Calculated properties

* a free-standing (111) film of 6 cation layers cut from monoclinic (P21/c) HfO2, bare, doped with 2 Al for Hf and 1 O vacancy per 49 Å² cell, dopants in the outermost cation layer: r2SCAN on r2SCAN+rVV10 geometries (remark: not checked against measurements) solution energy (taking up corundum and giving off monoclinic HfO2) 0.604 eV per Al, change on doping in the vacuum-level step (face near the dopants minus far face) 0.25 eV